Task: estimate the ωB97M-V//ωB97X-D3(BJ) result for the gas-phase ligand exchange Ta((CH3)3CN)(N(CH3)2)3 + AlH3 → TaH((CH3)3CN)(N(CH3)2)2 + AlH2(N(CH3)2).
Answer: Eckart tunnelling factor κ at 100 °C for the highest TS 1, Eckart tunnelling factor κ at 200 °C for the highest TS 1, Eckart tunnelling factor κ at 300 °C for the highest TS 1 and Eckart tunnelling factor κ at 400 °C for the highest TS 1

Task: estimate the LAK + Landauer transport result for the bcc Mo(110) / CsCl-type NiAl(110) junction (listed from the bottom up, matched at 15:9 surface cells, strained by up to 1.3%, each crystal's close-packed rows turned from the last one's by 23°) (remark: the same calculation in r2SCAN missed its lab check on sharp joins of pure metals; an idealized interface).
Answer: area-normalized resistance 1.41 fΩ m², mean reflection coefficient for electrons arriving from the bottom Mo layer 61.6 %, mean electron reflection probability for incidence from the upper NiAl 58.3 % and area-normalised Landauer conductance, G/A 0.4259 ×10¹⁵ S/m²